Calculations on Pd₈Ti(301) surface (I4/mmm) with r²SCAN yield a surface energy γ of 1.62 J/m2.

With r2SCAN, against HSE06's band edges, we obtain for the point defect Hᵢ in AlAgSi₂As₄ (I4̄) a donor ionisation energy (E_C − E_D) of 0.59 eV, an acceptor energy level E_A measured from the top of the valence band of 0.84 eV, a depth ΔE of the deepest defect level from the closer of E_c and E_v of 0.59 eV and an E_f(H_i⁺) at the VBM referenced to H₂(g) of 0.95 eV.